Simulation summary

According to hybrid DFT (HSE06), Hf1 Mg1 O7 Si2 (C2) has a calculated minimum vertical band gap of 6.757 eV and an optical transition energy (median) of 13.31 eV.

According to hybrid DFT (HSE06), scandium sulfide (ScS<sub>2</sub>) (C2/m) has a calculated minimum vertical band gap of 2.684 eV, a Hill-averaged shear modulus G<sub>H</sub> of 41.28 GPa, an aggregate Young's modulus Y (VRH) of 106.5 GPa, a Voigt-Reuss-Hill Poisson ratio ν<sub>VRH</sub> of 0.290, a longitudinal wave velocity of the polycrystalline aggregate of 6.725 km/s and a transverse elastic wave velocity in the polycrystal of 3.655 km/s.

At the DFT (r2SCAN) level, SrCuSb (P63/mmc) (on the lattice of CaCuSb) (remark: doubtful: the gap is so narrow that the bands may be crossed or inverted) shows a calculated minimum vertical band gap of 0.864 eV.

At the r2SCAN+D3(BJ) level, zirconium molybdenum oxide (ZrMo<sub>2</sub>O<sub>8</sub>) (C2/m) shows a calculated minimum vertical band gap of 3.460 eV.

According to r2SCANh, La2 O5 Se1 (Aem2) has a calculated minimum vertical band gap of 4.690 eV.

At the hybrid DFT (HSE06) level, ordered Sn<sub>0.5</sub>Ge<sub>0.5</sub>Se<sub>2</sub> (P-42c) shows a calculated minimum vertical band gap of 1.426 eV and an optical transition energy (median) of 5.522 eV.

At the MS0 level, rubidium potassium niobium oxide (RbKNb<sub>2</sub>O<sub>6</sub>) (Amm2) shows a calculated minimum vertical band gap of 3.365 eV.

According to DFT-PBEsol, cesium rubidium gold antimonide (CsRb<sub>2</sub>Au<sub>3</sub>Sb<sub>2</sub>) (R-3m) (lattice parameters set to CsK<sub>2</sub>Au<sub>3</sub>Sb<sub>2</sub> values) has a calculated minimum vertical band gap of 0.950 eV.

At the HSEsol level, silver scandium telluride (AgScTe<sub>2</sub>) (I-42d) shows a calculated minimum vertical band gap of 2.418 eV.

According to HSE06@PBE, an isolated sheet of indium telluride (InTe) has a calculated minimum vertical band gap of 2.113 eV.

According to HSE03, Al2 O6 Te1 (P-31m) (biaxial ε<sub>∥</sub> = +1.5%, (11-20) plane) has a calculated minimum vertical band gap of 3.254 eV.

At the TASK level, Bi1 P1 Si1 Zn1 (Cc) shows a calculated minimum vertical band gap of 1.043 eV.